Computed values

melt-quenched amorphous InGaZnO₄ (quench rate 3 K/ps), H atom (neighbours Ga at 1.53 Å (which has 3 O); nearest O at 2.53 and 2.57 Å) at an O vacancy holding one H (charge -1; as H on metal; the missing O was bonded to 1 In and 2 Ga; nearest metals Ga at 1.6 Å, In at 1.6 Å, Ga at 2.2 Å, In at 3.1 Å and Ga at 3.6 Å) / r2SCAN (remark: such values missed their lab check, which had only other elements; a learned potential made the glass; metals trap two of the electrons, and in HSE06 such forms are almost never as stable as charge +1) / quadrupole coupling C_Q of ²H: 0.089 MHz / field-gradient asymmetry η: 0.03
NiSi (Pnma), C interstitial defect / RPBE (remark: not checked against measurements) / formation energy relative to that of C's most stable site (extreme Ni-rich limit, where a native defect costs no energy): 0.72 eV / formation energy relative to that of C's most stable site (extreme Si-rich limit, where a native defect costs no energy): 1.52 eV / formation energy relative to that of C's most stable site (chemical potentials midway between their two extremes): 0.58 eV